Simulation summary

Sc2Nb2C3 (C2/m) | DFT-r2SCAN | first-neighbor distance r(Nb–C): 2.12 Å | first-neighbor distance r(Sc–C): 2.31 Å
Rh2PdB2 (Cc) | DFT-r2SCAN (remark: metallic, and in good metals electrons carry most of the heat) | K/μ: 3.57 | vl: 5.49 km s⁻¹ | shear-wave speed cs: 2.48 km s⁻¹ | Debye-averaged speed of sound: 2.80 km s⁻¹ | θD: 371 K | theoretical minimum κL: 1.2 W/m·K
CaNiAl3 (I4mm) | DFT-r2SCAN | average volume per atom: 18.4 Å³/atom
Ba3Y3MgSe8 (R-3m) | r²SCAN+rVV10 | main component Vzz of the EFG tensor at Ba: -8.34 ×10²¹ V/m² | EFG asymmetry (Ba): 0.52 | Ba NQCC (absolute value): 47.6 MHz | maximum barium nuclear quadrupole resonance (NQR) frequency: 24.9 MHz | main component Vzz of the EFG tensor at Y: 2.52 ×10²¹ V/m² | EFG asymmetry (Y): 0.65
MgIn2Ga2 (P4/mbm) | DFT-r2SCAN | formation enthalpy: 0.01 eV/atom
NaCaScBr6 (P-31c) | r²SCAN+rVV10 | hull distance: 8 meV atom⁻¹ | cohesive energy: 3.85 eV/atom | calculated density: 3.59 g/cm3
K3SbO3 (P2_13), 121Sb Mössbauer resonance | DFT-r2SCAN | Sb Mössbauer isomer shift with respect to InSb: 0.97 mm/s | quadrupolar coupling constant at the Sb nucleus: 12.28 mm/s | main component Vzz of the EFG tensor at Sb: -28.0 ×10²¹ V/m² | EFG asymmetry (Sb): 0.00
NaCuO (I4/mmm) | DFT-r2SCAN | bandgap (r2SCAN, SOC not included): 1.67 eV
Tl2Al2O(PO4)2 (P-1) | DFT-r2SCAN | main component Vzz of the EFG tensor at Tl: 11.0 ×10²¹ V/m² | EFG asymmetry (Tl): 0.99 | main component Vzz of the EFG tensor at Al: -2.81 ×10²¹ V/m² | EFG asymmetry (Al): 0.16 | Al NQCC (absolute value): 9.97 MHz | maximum aluminum nuclear quadrupole resonance (NQR) frequency: 2.97 MHz
NaTlWCl6 (P-31c) | r²SCAN+U+rVV10 shifted to the HSE06 gap | n(E ⊥ c) at 589 nm: 2.01 | index of refraction along c at a wavelength of 589 nm: 2.06
Mg3TiCo2 (Fd-3m) | DFT-r2SCAN | 3d-projected local density of states at the Fermi level per eV per titanium atom: 0.70 | 3d-projected local density of states at the Fermi level per eV per cobalt atom: 0.54
Pb2(BO3)F (P6_3/m) | DFT-r2SCAN | electron band mass: 0.69 m0
NaOsBr6 (C2/c) | r²SCAN+rVV10 shifted to the HSE06 gap | static refractive index n(0): 2.63 | electronic part of the relative permittivity (εel): 6.93 | RI at 589 nm: 2.50 | optical birefringence (λ → ∞): 0.262 | 589 nm birefringence: 0.091 | direct optical absorption onset E_onset at 1 μm⁻¹: 1.52 eV
Sc3P2Se (P-3m1) | DFT-r2SCAN | reflectance at 450 nm: 34 % | reflectance at 550 nm: 31 % | reflectance at 633 nm: 31 % | reflectance at 650 nm: 30 %
Ti4MnFe (P4/mmm) | DFT-r2SCAN | Im ε_inter at ħω = 3 eV: 23 | Im ε_inter at ħω = 5 eV: 8.7
Sn3As2S6 (P-3) | DFT-HSE06 | computed direct band gap: 1.32 eV | bandgap calculated with spin–orbit coupling (SOC): 0.76 eV | computed spin-orbit-corrected direct band-gap energy: 1.27 eV